Within r2SCAN+rVV10, 2L As (remark: this method failed a lab check: normal stiffness) is found to have an out-of-plane interlayer force constant per unit area of 24.8 GPa/nm.
P63/mmc CuScO2(11-20) on F-43m ZnSe(100) was studied in r2SCAN+rVV10 with HSE06 band edges, where its valence-band offset (CuScO2 minus ZnSe) equals -0.401 eV and its conduction-band offset (CuScO2 minus ZnSe) equals 0.909 eV.
Within r2SCAN+rVV10, orthorhombic AlO2H(100) covered by cubic FeRh(100) (remark: this method failed a lab check: work of separation) is found to have a separation work of 0.781 J/m².
ordered In0.875Ga0.125P (space group #216) was studied in HSE06, where its electron complexity factor (HSE06) equals 0.9, its m_e* (HSE06, lightest direction) equals 0.11 m_e, its HSE06 conduction-band effective mass in the heavy-mass direction equals 0.11 m_e, its HSE06 minimum direct CB1–CB2 splitting near the CBM equals 0.65 eV, its assured Fermi surface complexity factor for electrons from HSE06 equals 0.9 and its assured DOS mass m_d* for electrons from HSE06 equals 0.10 m_e.
Within r2SCAN with hybrid band edges, the a-B0.9Ba0.1O1.45–GaN interface (remark: a learned potential made the glass; this method failed a lab check: barrier for electrons) is found to have a conduction band offset (B0.9Ba0.1O1.45 relative to GaN) of 3.64 eV.
Within r2SCAN+rVV10, R3m InGaZnO4(11-20) on C2/c Ba2ZnO3(001) is found to have a separation work of 1.41 J/m², a shortest nearest-neighbor distance across the interface of 1.88 Å and a potential step due to the interface dipole of 1.07 eV.
Within HSE06 with spin–orbit coupling, In0.1875Al0.6875Ga0.125N/GaN on GaN(10−10) is found to have a conduction-band offset (GaN minus In0.1875Al0.6875Ga0.125N) of -0.178 eV, a theoretical band gap of In0.1875Al0.6875Ga0.125N of 3.73 eV and a theoretical band gap of GaN of 3.22 eV.
orthorhombic BaSiO3(001) covered by L12 CuAu3(100) was studied in r2SCAN+rVV10, where its shortest nearest-neighbor distance across the interface equals 1.94 Å and its potential step due to the interface dipole equals 1.94 eV.
Within r2SCAN+rVV10 with HSE06 band edges, Ibam SiSe2(110) on Pna21 CdP2(100), fit 2 is found to have a valence-band offset (SiSe2 minus CdP2) of -1.54 eV and a conduction-band offset (SiSe2 minus CdP2) of -1.00 eV.
the SiGe(100)/LaSi2 interface was studied in r²SCAN, where its interface energy per unit area equals 0.755 J/m².
cubic PbTe(100)/cubic BaSnO3(100) was studied in r2SCAN+rVV10 with HSE06 band edges, where its valence-band offset (PbTe minus BaSnO3) equals 2.37 eV and its conduction-band offset (PbTe minus BaSnO3) equals 0.172 eV.
Within r2SCAN+rVV10, Au(001) on SiO2(001) (α-cristobalite structure) is found to have an interfacial distance of 1.09 Å.
Within r2SCAN+rVV10 with HSE06 band edges, the Os(0001)/CaF2(110) interface is found to have an n-SBH of 4.59 eV.
an orthorhombic IrSi(101)/trigonal Te(10-10) stack was studied in r2SCAN+rVV10 with HSE06 band edges (remark: this method failed a lab check: a barrier's change between two metals on one substrate), where its n-SBH equals 0.280 eV and its p-SBH equals 0.132 eV.
Within r2SCAN+rVV10 with HSE06 band edges, I4/mmm NbGa3(112) on Pnma LaRhO3(110) (remark: this method failed a lab check: a barrier's change between two metals on one substrate) is found to have an n-SBH of 0.379 eV and a p-SBH of 1.77 eV.
Within r2SCAN+rVV10, P63/mmc NbSe2(0001) on Fmmm Cs2P3(001) (remark: this method failed a lab check: work of separation) is found to have a separation work of 0.535 J/m².